Calculated properties

Al4 Ni1 Y1 (P2$_{1}$/m, monoclinic), neutral Ni-site vacancy (VNi), supercell size: 24 atoms
functional: r²SCAN
average nearest-neighbor outward relaxation at the defect site: -0.055 Å
maximum host-atom displacement: 0.296 Å

RhPd4 (R-3m)
functional: PET-OMat-S (machine-learned potential)
G$_{Hill}$: 52.27 GPa
E$_{VRH}$: 142.1 GPa
elastic constant C$_{11}$: 259.0 GPa
elastic constant C$_{12}$: 132.1 GPa
elastic constant C$_{13}$: 115.7 GPa
elastic constant C$_{33}$: 265.4 GPa

Ag3 Pd1 (Pmmn, orthorhombic), neutral Pd-on-Ag antisite defect (PdAg) (site 2 of 2), supercell size: 32 atoms
functional: r2SCAN+rVV10
mean density of states in a window of roughly ±0.4 eV centred on E$_{F}$: 0.265 states/eV per atom

In3P2As (Pm), neutral In interstitial, 24-atom cell, from the pure elements
functional: PBEsol
remark: doubtful
E$_{form}$: 3.04 eV